At the LDA (VWN) level, the (0001) surface of LiHg3 (P63/mmc) (7.2 Å film) (remark: doubtful) shows an average DOS within approximately ±0.2 eV of the Fermi level of 0.473 states/eV per atom. According to DFT-PBEsol, a neutral missing nitrogen atom (next to 3 Ti and 3 V) in Ti2VCN2 (P3m1) (24-atom host supercell, chemical potentials taken from the elemental phases) has an energy of formation of 1.89 eV. According to DFT-r2SCAN, GaBPAs (R3m) has an average DOS within approximately ±0.4 eV of the Fermi level of 0.043 states/eV per atom. At the DFT-PBEsol level, the (11-20) surface of HfMoN2 (P-6m2) (7.3 Å film) shows a workfunction of 3.27 eV. According to DFT-PBE, a selenium-for-sulfur substitution (next to 3 Zn) in a sheet of ZnIn2S4 (zinc indium sulfide) (on 1 of 16 sublattice sites) (remark: doubtful) has a workfunction of 6.43 eV. According to r2SCAN+rVV10, Mg2Zn2Cd2SSe5 (P3m1) has a formation enthalpy of -0.99 eV atom⁻¹. According to DFT-PBEsol, SnSi5Ge6 (Pm) has a unit cell dimension a of 6.900 Å, a unit-cell parameter b of 3.980 Å, a lattice constant c of 9.758 Å, a mass density of 4.306 g/cc, an average nearest-neighbor distance of 2.409 Å and a conventional unit-cell parameter β of 90.05 degrees. At the r2SCANh level, As substituting for S (next to 4 Cd) in Cd2ZnS3 (P3m1) (1 in 12) shows a calculated electronic gap between occupied and empty levels of 0.000 eV. At the DFT-r2SCAN level, Ge3Si3N8 (R-3m) shows a formation enthalpy of -0.51 eV atom⁻¹. At the RPBE level, zinc-blende ZnTe(1 1 0) (slab thickness = 8.6 Å) (remark: doubtful: it includes the strain energy of another functional's geometry) shows a surface energy of 0.19 J/m2. Measurements on it find a surface energy of 0.56 J/m² ((110) face, fracture energy, fracture experiments). At the r2SCAN+D3(BJ) level, a 2D form of Sb3GaSe4Te2 (Cm) (layer count 2) shows an average nearest-neighbor distance of 2.733 Å, a thickness between the outermost atoms of 16.47 Å and a mean layer spacing of 9.715 Å. According to MACE-MPA-0+D3(BJ) (machine-learned potential), neutral interstitial lithium in MgZnO2 (R-3m) (biaxially strained by -1.6% in the (0001) plane ({111} in cubic notation), cell of 28 atoms, elemental reference states) has an energy of formation of 1.58 eV. At the DFT-PBEsol level, the (110) surface of Ba2AgSb (Fm-3m) (5.8 Å film) shows a surface energy of 0.49 J/m2. At the vdW-DF-C09 level, a 2D form of SnGeBi4Te8 (C2/m) (1L) (remark: doubtful: it includes the strain energy of another functional's geometry) shows a formation enthalpy of -0.17 eV atom⁻¹. According to DFT (LDA), MgLiSn(1 1 0) (F-43m) (slab thickness = 9.0 Å) has an average DOS within approximately ±0.2 eV of the Fermi level of 0.561 states/eV per atom. According to DFT-PBE, Sn3Ge (P3m1) has a unit cell dimension a of 4.537 Å, a lattice constant c of 7.485 Å, a mass density of 5.336 g/cc, an average nearest-neighbor distance of 2.746 Å and a d_min (non-H atoms only) of 2.705 Å. At the MACE-MPA-0 (machine-learned potential) level, P substituting for C in Nb2SC MAX phase (P63/mmc) (1 in 8) shows an energy of substitution of 0.18 eV. At the DFT (LDA) level, ilmenite-type cadmium metastannate shows a volume of 12.6 Å^3/atom. At the DFT-r2SCAN level, a titanium-for-hafnium substitution (next to 3 C and 3 N) in Hf2ZrCN2 (P3m1) (on 1 of 8 sublattice sites) shows an energy of substitution of 0.28 eV. At the PET-MAD-S 1.6 (machine-learned potential) level, Ba2HfZrO6 (P4/mmm) shows a stiffness matrix element C44 of 90.53 GPa. At the DFT-PBEsol level, hcp copper shows a unit cell dimension a of 2.516 Å, a lattice constant c of 4.112 Å, a mass density of 9.363 g/cc, an average nearest-neighbor distance of 2.516 Å and a shortest nearest-neighbor distance of 2.516 Å. Measurements on Cu (fcc, Fm-3m) find a density of 8.9 g/cm³. At the PBE+D3+U level, wurtzite zinc oxide(10-10) (slab thickness = 8.4 Å) shows an E_vac − E_CBM of 4.54 eV. Experimentally, it has an electron affinity of 4.6 eV (single crystal, (10-10) face, sputtered and annealed, extrapolated to time zero after annealing, ARUPS). At the PET-OMat-S (machine-learned potential) level, a neutral missing nitrogen atom (site 1 of 6) in InGaN2 (P3m1) (36-atom host supercell, chemical potentials taken from the elemental phases) shows an energy of formation of 2.08 eV. According to optB88-vdW, the (100) surface of Ge4Si (C2/m) (17.4 Å film, hydrogen-capped) has an E_vac − E_CBM of 3.62 eV.